Computed values

| Crystal | System | Functional | Remark | Upper-limit estimate of log10(k∞ / s⁻¹) at T = 200 °C | Upper-limit estimate of log10(k∞ / s⁻¹) at T = 300 °C | Upper-limit estimate of log10(k∞ / s⁻¹) at T = 400 °C |
|---|---|---|---|---|---|---|
| gas-phase reaction CuH → Cu + H | - | a collision-limit estimate on ωB97M(2)//PBE0-D3(BJ) | not checked against measurements | -14.9 | -9.6 | -5.9 |
| the gas-phase reaction BiH2(NiPr2) → BiH2 + NiPr2 | - | a collision-limit estimate on ωB97M(2)//PBE0-D3(BJ) | not checked against measurements | 1.0 | 4.1 | 6.2 |
| the gas-phase reaction Ti(iBu)(NMe2)3 → Ti(NMe2)3 + iBu | - | a collision-limit estimate on PBE0-D3(BJ) | not checked against measurements | -6.9 | -2.1 | 1.2 |
| the gas-phase reaction Ge(NMe2)2(OH)2 → Ge(NMe2)(OH)2 + NMe2 | - | a collision-limit estimate on r²SCAN-D4//PBE0-D3(BJ) | not checked against measurements | -8.9 | -3.9 | -0.3 |
| gas-phase reaction LaCl2 → LaCl + Cl | - | a collision-limit estimate on PBE0-D3(BJ) | not checked against measurements; a ground state's spin is unsure | -40.7 | -30.9 | -24.0 |
| the gas-phase reaction SF3 → SF2 + F | - | a collision-limit estimate on CCSD(T)//PBE0-D3(BJ) | not checked against measurements | -8.6 | -4.3 | -1.3 |
| gas-phase reaction AgCl(NH3) → AgCl + NH3 | - | a collision-limit estimate on ωB97M-V//PBE0-D3(BJ) | not checked against measurements | 4.2 | 6.4 | 8.0 |
| gas-phase reaction HfCl3(dmp) → HfCl3 + dmp | dmp: 3-dimethylaminopropyl | a collision-limit estimate on ωB97M(2)//PBE0-D3(BJ) | not checked against measurements | -24.1 | -16.3 | -10.8 |
| the gas-phase reaction Hf(vinyl)(OMe)3 → Hf(OMe)3 + vinyl | - | a collision-limit estimate on PBE0-D3(BJ) | not checked against measurements | -17.3 | -10.7 | -6.0 |
| gas-phase reaction P(CF3)3 → P(CF3)2 + CF3 | - | a collision-limit estimate on CCSD(T)//PBE0-D3(BJ) | not checked against measurements | -11.3 | -5.8 | -2.0 |
| gas-phase reaction IrF5 → IrF4 + F | - | a collision-limit estimate on CCSD(T)//PBE0-D3(BJ) | not checked against measurements | -1.8 | 1.4 | 3.6 |
| the gas-phase reaction TaBr5 → TaBr4 + Br | - | a collision-limit estimate on r²SCAN-D4//PBE0-D3(BJ) | not checked against measurements | -14.1 | -8.7 | -4.9 |